| formula | symmetry | method | mean atomic volume [A^3/atom] |
|---|---|---|---|
| Fe₂CoNiGe₈ | #71 | DFT (PBEsol) | 16.4 |